First-principles data

| crystal | symmetry | theory | remark | result |
|---|---|---|---|---|
| monoclinic IrY6Te5 | C2/m, monoclinic | r2SCAN+rVV10 | - | mean atomic volume 29.2 Å³ per atom |
| tetragonal Rb10O3Br4 | I4/mmm, tetragonal | r2SCAN+rVV10 | - | NN Rb–O separation 2.62 angstrom; NN Rb–Br separation 3.49 angstrom |
| Hf5Mn4Ni | P4/mmm | r²SCAN | - | Hf 5d partial density of states at the Fermi level per eV per Hf atom 0.49; Mn 3d partial density of states at the Fermi level per eV per Mn atom 0.63; Ni 3d partial density of states at the Fermi level per eV per Ni atom 0.23 |
| rhombohedral VU3Rb3S8 | R-3m, rhombohedral | r2SCAN+rVV10 | - | Drude plasma frequency 1.27 eV; rms electron group velocity at E_F 2.68 ×10⁵ m/s; electrical resistivity times electron MFP 83.0 ×10⁻¹⁶ Ω m²; minimum plasma frequency 0.01 eV; highest plasma frequency ω_p in any direction 1.56 eV; ρλ along the most favorable axis 55.3 ×10⁻¹⁶ Ω m² |
| Tl3MnSb2S6 | P-1 | r²SCAN | - | mean net atomic charge of Tl from Bader analysis 0.60 e; mean net atomic charge of Mn from Bader analysis 1.34 e; mean net atomic charge of Sb from Bader analysis 1.26 e; mean net atomic charge of S from Bader analysis -0.94 e |
| orthorhombic HfBeTe | Cmcm, orthorhombic | r2SCAN+rVV10 | - | E_f -0.66 eV atom⁻¹ |
| triclinic C18H14N4 | P-1, triclinic | r2SCAN+rVV10 | - | electron effective mass 5.10 m0 |
| double perovskite barium zinc tungstate | - | r2SCAN+SOC | - | valence-band spin splitting 0.00 meV; coefficient α of the SOC-induced valence-band spin splitting 0.00 eV Å; energy separation of the spin-split conduction bands 0.00 meV; conduction-band spin-splitting constant α 0.00 eV Å |
| monoclinic (ClF2)(AsF6) (difluorochloronium hexafluoroarsenate) | C2/c, monoclinic | r2SCAN+rVV10 | - | hole effective mass along a direction 6° from [101] 15 m0; hole effective mass along a direction 6° from [10−1] 16 m0; b-axis hole effective mass 20 m0 |
| Y3NiGa3Sn2 | P-62m | r²SCAN | - | mean net atomic charge of Y from Bader analysis 1.58 e; mean net atomic charge of Ni from Bader analysis -0.86 e; mean net atomic charge of Ga from Bader analysis -0.36 e; mean net atomic charge of Sn from Bader analysis -1.40 e |
| Pd4CuSn | C2/m | r²SCAN | - | ε_2 at 3 eV excluding the intraband (Drude) term 9.7; ε_2 at 5 eV excluding the intraband (Drude) term 5.6 |
| monoclinic AgLa6Te5 | C2/m, monoclinic | r2SCAN+rVV10 | metallic, and in good metals electrons carry most of the heat | ratio of bulk to shear moduli (K/G) 2.24; longitudinal sound velocity 3.76 km s⁻¹; S-wave velocity V_S 1.99 km s⁻¹; Debye velocity 2.22 km s⁻¹; characteristic Debye temperature Θ 206 K; lower limit of lattice thermal conductivity 0.42 W/mK |